formula & space group & functional & remark & result \\
\hline
lithium chromium oxide Li$_{3}$Cr$_{2}$O$_{5}$ & No. 1 & r²SCAN+U & - & maximum local magnetic moment 2.36 μB; magnetisation μ$_{0M}$ 0.00 T; energy of the lowest non-ferromagnetic order relative to the ferromagnetic state -9.4 meV per magnetic atom \\
lithium copper oxide LiCu$_{2}$O$_{3}$ & No. 12 & r2SCAN & - & maximum local magnetic moment 0.62 μB; magnetisation μ$_{0M}$ 0.11 T; magnitude of the spin polarization at the Fermi level 49 % \\
Na3MnCl6 & P21/c & r²SCAN+U & the magnetic order is undecided & maximum local magnetic moment 3.79 μB; magnetisation μ$_{0M}$ 0.20 T; energy of the lowest non-ferromagnetic order relative to the ferromagnetic state 0.0 meV per magnetic atom \\
barium yttrium chromium oxide Ba$_{2}$YCrO$_{6}$ & No. 225 & r²SCAN+U & - & maximum local magnetic moment 0.99 μB; magnetisation μ$_{0M}$ 0.08 T; energy of the lowest non-ferromagnetic order relative to the ferromagnetic state 5 meV per magnetic atom \\